We ran r²SCAN on LiMnH3 [Pmmn] and found that its average partial charge on lithium by Bader partitioning is 0.88 e, its average partial charge on manganese by Bader partitioning is 0.84 e and its average partial charge on hydrogen by Bader partitioning is -0.57 e.
We ran r²SCAN on Ba1 Ir3 Sn2 [P6/mmm] and found that its average partial charge on barium by Bader partitioning is 1.31 e, its average partial charge on iridium by Bader partitioning is -0.88 e and its average partial charge on tin by Bader partitioning is 0.67 e.
When parakeldyshite (Na2ZrSi2O7) [P-1] is calculated with r²SCAN, the average partial charge on sodium by Bader partitioning is 0.89 e, the average partial charge on zirconium by Bader partitioning is 2.78 e, the average partial charge on silicon by Bader partitioning is 3.32 e and the average partial charge on oxygen by Bader partitioning is -1.60 e.
We ran r²SCAN on YbTaO4 [C2/c] and found that its average partial charge on ytterbium by Bader partitioning is 2.23 e, its average partial charge on tantalum by Bader partitioning is 2.96 e and its average partial charge on oxygen by Bader partitioning is -1.30 e.
We ran r2SCAN+U on Ni3FeSn2(PO4)6 [R3] and found that its average partial charge on nickel by Bader partitioning is 1.50 e, its average partial charge on iron by Bader partitioning is 2.03 e, its average partial charge on tin by Bader partitioning is 2.68 e, its average partial charge on phosphorus by Bader partitioning is 3.89 e and its average partial charge on oxygen by Bader partitioning is -1.47 e.
When Ca1 O8 S2 Zn1 [P-3] is calculated with r²SCAN, the average partial charge on calcium by Bader partitioning is 1.71 e, the average partial charge on zinc by Bader partitioning is 1.52 e, the average partial charge on sulfur by Bader partitioning is 4.10 e and the average partial charge on oxygen by Bader partitioning is -1.43 e.
When Li1 Mn1 O4 [Cmcm] is calculated with r²SCAN, the average partial charge on lithium by Bader partitioning is 0.92 e, the average partial charge on manganese by Bader partitioning is 2.10 e and the average partial charge on oxygen by Bader partitioning is -0.75 e.
When Co2 Hf3 Rh1 [P4/mmm] is calculated with r²SCAN, the average partial charge on hafnium by Bader partitioning is 1.44 e, the average partial charge on cobalt by Bader partitioning is -1.33 e and the average partial charge on rhodium by Bader partitioning is -1.66 e.
We ran r2SCAN+rVV10 on Cu1 Er1 Sr1 Te3 [Cmcm] and found that its average partial charge on strontium by Bader partitioning is 1.49 e, its average partial charge on erbium by Bader partitioning is 1.78 e, its average partial charge on copper by Bader partitioning is 0.14 e and its average partial charge on tellurium by Bader partitioning is -1.14 e.
We ran r²SCAN on Ge2 La6 Ni1 S14 [P3] and found that its average partial charge on lanthanum by Bader partitioning is 1.95 e, its average partial charge on nickel by Bader partitioning is 0.84 e, its average partial charge on germanium by Bader partitioning is 1.44 e and its average partial charge on sulfur by Bader partitioning is -1.10 e.
We ran r2SCAN+rVV10 on Bi4 Sr3 Zn2 [C2/m] and found that its average partial charge on strontium by Bader partitioning is 1.38 e, its average partial charge on zinc by Bader partitioning is 0.08 e and its average partial charge on bismuth by Bader partitioning is -1.08 e.
When Y5Zn2Te2 [Cmce] is calculated with r2SCAN+rVV10, the average partial charge on yttrium by Bader partitioning is 1.50 e, the average partial charge on zinc by Bader partitioning is -2.12 e and the average partial charge on tellurium by Bader partitioning is -1.63 e.
We ran r2SCAN+rVV10 on As1 Ga3 Te3 [Cm] and found that its average partial charge on gallium by Bader partitioning is 0.69 e, its average partial charge on arsenic by Bader partitioning is -0.72 e and its average partial charge on tellurium by Bader partitioning is -0.45 e.
When Fe1 Hf1 Sn1 [P-62m] is calculated with r²SCAN, the average partial charge on hafnium by Bader partitioning is 1.38 e, the average partial charge on iron by Bader partitioning is -0.85 e and the average partial charge on tin by Bader partitioning is -0.53 e.
We ran r2SCAN+rVV10 on C10H4N2S2 [P-1] and found that its average partial charge on carbon by Bader partitioning is 0.14 e, its average partial charge on hydrogen by Bader partitioning is 0.14 e, its average partial charge on nitrogen by Bader partitioning is -1.28 e and its average partial charge on sulfur by Bader partitioning is 0.32 e.
When H6 Mn1 O6 Sr2 [P21/c] is calculated with r2SCAN+U, the average partial charge on strontium by Bader partitioning is 1.66 e, the average partial charge on manganese by Bader partitioning is 1.52 e, the average partial charge on oxygen by Bader partitioning is -1.36 e and the average partial charge on hydrogen by Bader partitioning is 0.55 e.
We ran r²SCAN on La2TiPt3Si4 [P-4m2] and found that its average partial charge on lanthanum by Bader partitioning is 1.60 e, its average partial charge on titanium by Bader partitioning is 1.30 e, its average partial charge on platinum by Bader partitioning is -1.82 e and its average partial charge on silicon by Bader partitioning is 0.24 e.
We ran r2SCAN+U on Cr1 O9 Sr3 Ta2 [P-3m1] and found that its average partial charge on strontium by Bader partitioning is 1.63 e, its average partial charge on chromium by Bader partitioning is 1.85 e, its average partial charge on tantalum by Bader partitioning is 2.81 e and its average partial charge on oxygen by Bader partitioning is -1.37 e.
We ran r2SCAN+rVV10 on Ac1 S4 Tl5 [C2/m] and found that its average partial charge on thallium by Bader partitioning is 0.51 e, its average partial charge on actinium by Bader partitioning is 2.04 e and its average partial charge on sulfur by Bader partitioning is -1.15 e.
When Sc5Rh3 [P63/mcm] is calculated with r²SCAN, the average partial charge on scandium by Bader partitioning is 1.34 e and the average partial charge on rhodium by Bader partitioning is -2.24 e.
We ran r²SCAN on As3 Ba1 Cu4 [P4/mmm] and found that its average partial charge on barium by Bader partitioning is 1.34 e, its average partial charge on copper by Bader partitioning is 0.22 e and its average partial charge on arsenic by Bader partitioning is -0.74 e.
When Al3 Ni2 Y1 [Cmcm] is calculated with r²SCAN, the average partial charge on yttrium by Bader partitioning is 1.56 e, the average partial charge on nickel by Bader partitioning is -2.57 e and the average partial charge on aluminum by Bader partitioning is 1.19 e.
We ran r²SCAN on La2 Mn1 Ni2 [Immm] and found that its average partial charge on lanthanum by Bader partitioning is 1.10 e, its average partial charge on manganese by Bader partitioning is -0.09 e and its average partial charge on nickel by Bader partitioning is -1.05 e.
When AcMgPtZn2 [Imm2] is calculated with r²SCAN, the average partial charge on actinium by Bader partitioning is 1.66 e, the average partial charge on magnesium by Bader partitioning is 1.47 e, the average partial charge on platinum by Bader partitioning is -1.94 e and the average partial charge on zinc by Bader partitioning is -0.60 e.
We ran r²SCAN on Cu5 Pd2 Pt1 [I4/mmm] and found that its average partial charge on palladium by Bader partitioning is -0.25 e, its average partial charge on platinum by Bader partitioning is -0.68 e and its average partial charge on copper by Bader partitioning is 0.24 e.
We ran r²SCAN on Ir2 La3 Ni1 Zn3 [P-62m] and found that its average partial charge on lanthanum by Bader partitioning is 1.40 e, its average partial charge on nickel by Bader partitioning is -0.76 e, its average partial charge on iridium by Bader partitioning is -1.56 e and its average partial charge on zinc by Bader partitioning is -0.10 e.
When V3Al [Pm-3n] is calculated with r²SCAN, the average partial charge on vanadium by Bader partitioning is 0.17 e and the average partial charge on aluminum by Bader partitioning is -0.50 e.
We ran r2SCAN+rVV10 on H1 I1 Sr1 [P4/nmm] and found that its average partial charge on strontium by Bader partitioning is 1.52 e, its average partial charge on hydrogen by Bader partitioning is -0.75 e and its average partial charge on iodine by Bader partitioning is -0.77 e.
We ran r²SCAN on Ca1 Nb2 Rh3 [P4/mmm] and found that its average partial charge on calcium by Bader partitioning is 1.29 e, its average partial charge on niobium by Bader partitioning is 1.28 e and its average partial charge on rhodium by Bader partitioning is -1.28 e.
When Sr3Ir2In2 [Pbcm] is calculated with r²SCAN, the average partial charge on strontium by Bader partitioning is 1.30 e, the average partial charge on iridium by Bader partitioning is -1.65 e and the average partial charge on indium by Bader partitioning is -0.30 e.
We ran r²SCAN on Ba1 Mg5 Pd2 [Immm] and found that its average partial charge on barium by Bader partitioning is 1.17 e, its average partial charge on magnesium by Bader partitioning is 1.14 e and its average partial charge on palladium by Bader partitioning is -3.42 e.
When HgCd(SeCN)4 [I-4] is calculated with r²SCAN, the average partial charge on mercury by Bader partitioning is 0.47 e, the average partial charge on cadmium by Bader partitioning is 1.40 e, the average partial charge on carbon by Bader partitioning is 0.79 e, the average partial charge on nitrogen by Bader partitioning is -1.40 e and the average partial charge on selenium by Bader partitioning is 0.14 e.